First-principles data

| crystal | symmetry | case | method | remark | ΔH_f [eV per atom] |
|---|---|---|---|---|---|
| Rb2Al2As2O | C2/m | - | LDA | - | -1.32 |
| MgIr2Se6 | Cmmm | - | r²SCAN+rVV10 | doubtful: it includes the strain energy of another functional's geometry | -0.27 |
| YNiCu | Pmma | - | WC | doubtful: it includes the strain energy of another functional's geometry | -0.33 |
| Mg2La2Sb2P | I4/mmm | - | MACE-MPA-0 (machine-learned potential) | - | -0.88 |
| GeSb2S4 | I-4m2 | - | r2SCAN | - | -0.14 |
| ordered Hg0.5Zn0.5Te | P3m1 | - | LDA | - | -0.16 |
| MoCoSi | F-43m | - | LDA | - | -0.27 |
| InAlO3 | Pm-3m | - | r2SCAN | - | -2.14 |
| KSbBr4 | C2/m | - | rev-vdW-DF2 | - | -1.22 |
| MoIrCo6 | P4/mmm | - | LDA | doubtful: it includes the strain energy of another functional's geometry | -0.01 |
| Sn2C7Si | Cm | - | PET-OMAD-S (machine-learned potential) | - | 0.89 |
| ScTiRuIn | P4mm | - | SCAN | - | -0.65 |
| Ta2Co3Al | P4/mmm | - | TM | - | -0.28 |
| PtSe2 | P63/mmc | - | SCAN | doubtful: it includes the strain energy of another functional's geometry | -0.01 |
| ordered Nb0.75Ta0.25Co | P4/mmm | - | MS-PBEl | doubtful: it includes the strain energy of another functional's geometry | -0.24 |
| Zr2Mo2CN3 | Imm2 | - | r2SCAN | doubtful: it includes the strain energy of another functional's geometry | -0.81 |
| ordered Ge0.5Si0.5C | P3m1 | - | PBEsol | - | 0.46 |
| Li2CdPbO4 | P2/m | - | WC | - | -1.49 |
| Nb2ReSe4Te2 | P3m1 | - | TM | doubtful: it includes the strain energy of another functional's geometry | -0.57 |
| Mn2AgSnS4 | I-42m | - | r2SCAN | doubtful: it includes the strain energy of another functional's geometry | -0.63 |
| ordered Hf0.5Ti1.5Sn | P-3m1 | P-3m1 order with 43% unlike pairs | optB88-vdW | doubtful: it includes the strain energy of another functional's geometry | -0.26 |
| MgVO3 | Cmcm | - | r2SCAN | - | -2.86 |
| Sc3As2Se | C2/c | - | PBEsol | - | -1.55 |
| HfTi2N2 | Immm | - | PET-OMAD-S (machine-learned potential) | - | -1.71 |